DFT results

With DFT-r2SCAN, we obtain for the (111) facet of Sc4Hf3O12 in P-1 a surface energy per unit area of 1.02 J m-2.
Calculations on 1:2 ordered perovskite Ba3CoTa2O9 with r2SCAN+U yield an atomic volume of 13.7 Å³/atom.
With r2SCAN+U, we obtain for HfVBr6 in R3 a crystal density of 4.74 g/cm^3 and an energy above the convex hull of competing phases of -13 meV atom⁻¹.
With DFT-r2SCAN, we obtain for Fe13Sn2 in P-1 a bulk modulus K of 149 GPa.
Calculations on BaSe3 in P-421m with AMSET (on r2SCAN's bands) yield a photodiode electron mobility μ_n of 20.8 cm² V⁻¹ s⁻¹ and a hole mobility in the photodiode of 3.6 cm² V⁻¹ s⁻¹.
Calculations on ordered BeSiAs1.5P0.5 in C2 with DFT-r2SCAN yield a G of 67 GPa and a tensile modulus of 160 GPa.
With r2SCAN0, we obtain for Lu2MgS4 thiospinel a static k value of 10.6.
Calculations on NaGeTaO5 in C2/c with r2SCAN+rVV10 yield a calculated electronic band gap of 4.01 eV.